First-principles data

Q: What does r2SCAN with semicore states give for an O atom (bonded to 1 In and 2 Ga at 1.84 to 2.18 Å) in a-InGaZnO (In:Ga:Zn = 1:3:2) (defect-free, quenched sample 6) (remark: such values missed their lab check; a learned potential made the glass)?
A: The ¹⁷O quadrupolar coupling constant C_Q is -3.64 MHz.

Task: estimate the r2SCAN ΔSCF on r2SCAN+rVV10 geometries result for an O atom (in C6H5CoO; bonded to C, and to Cu of the surface) of the adsorbed product of the step CoCp(CO)2 → Co(C5H5)(CO)* + CO* on bare (100)-oriented copper surface (coverage 0.99 per nm²) (remark: its lab check passed, but had no case like this; the product may have lower forms).
Answer: O 1s core-level binding energy relative to E_F (calibrated against one experimental peak) 531.45 eV

Q: What does harmonic transition-state theory on r2SCAN+rVV10//rev-vdW-DF2 give for the reaction SiH4* → SiH3* + H* on Si-terminated MnP-type RhSi(011) (axes b < a < c) precovered with 8.8 Cl per nm² (1.58 nm² cell) (remark: the same calculation in rev-vdW-DF2 missed its lab check on clean surfaces' barriers; the saddle is mainly another motion than the bond's breaking)?
A: The log10(k_1/s⁻¹), forward step, T = 200 °C is 7.7, the log10(k_1/s⁻¹), forward step, T = 300 °C is 8.2, the log10(k_1/s⁻¹), forward step, T = 400 °C is 8.6 and the lg(k_rev/s⁻¹) at 300 °C, site-normalised, unit coverages is -0.8.

Q: What does ωB97X-D3(BJ) give for the transition state of the gas-phase silylation RuOF4 + SiH2Cl2 → RuO(SiHCl2)F3 + HF (singlet path)?
A: The imaginary-mode wavenumber (magnitude) is 1211 1/cm, the Ru–H bond length (additional bond between the reactants) is 1.71 Å, the Ru-H Mayer bond order (extra bond between the reactants) is 0.33 and the Hirshfeld charge of the first reactant fragment is -0.27 e.

Task: estimate the LAK on r2SCAN geometries result for an O atom (bonded to 4 Zn; 3.22 Å from the defect) at an O vacancy holding one H (charge -1; as H on metal; the missing O was bonded to 4 Zn; nearest metals Zn at 1.7 Å, Zn at 1.7 Å, Zn at 1.9 Å, Zn at 2.3 Å and Zn at 3.2 Å) in a-InZnO (In:Zn = 1:2) (remark: such values missed their lab check; a learned potential made the glass; it may ionize in a larger cell; metals trap two of the electrons, and in HSE06 such forms are almost never as stable as charge +1; the sign means little, as η is near 1).
Answer: ¹⁷O quadrupolar coupling constant C_Q -1.17 MHz

Q: What does GGA-PBEsol give for Hf₀.₅Zr₀.₅O₂:Sr (Pca2₁, 6.25% cation-site substitution, 3.12% of O sites vacant for charge balance) ((111) film at -2% biaxial strain, one quasi-random Hf15Zr15Sr2O62 cell, uniform polarization reversal with oxygen crossing the cation planes, through Pbcm) (remark: the same calculation in r2SCAN+rVV10 missed its lab check; real films switch at far lower fields)?
A: The E_c (intrinsic, max. path slope, forward) is 15.4 MV/cm and the ideal coercive field from the steepest point of the switching energy profile, backward is 18.0 MV/cm.

Task: estimate the r²SCAN result for Al₃Sc (scandium trialuminide) (#221) (L12 structure, in biaxial tension in (111), equal strains in the plane, free along its normal) (remark: past the first instability in r2SCAN).
Answer: frequency of the softest non-translational phonon mode in a small supercell under 12% biaxial strain (negative values denote imaginary modes) -2.01 THz and frequency of the softest non-translational phonon mode in a small supercell under 14% biaxial strain (negative values denote imaginary modes) -2.97 THz

Q: What does LAK with a full core hole on r2SCAN geometries give for an O atom (neighbours Ga at 1.79 Å (which has 4 O), Ga at 1.88 Å (4 O), Zn at 1.94 Å (4 O)) in a-GaZnO (Ga:Zn = 2:1) (defect-free, quenched sample 8, 1 eV broadening, energy scale calibrated to ZnO's measured peak) (remark: not checked against measurements; a learned potential made the glass)?
A: The O K-edge absorption cross section at the 1st of 2 peaks is 1.41 Mb and the cross section at the 2nd of 2 maxima in the O K-edge NEXAFS is 0.40 Mb.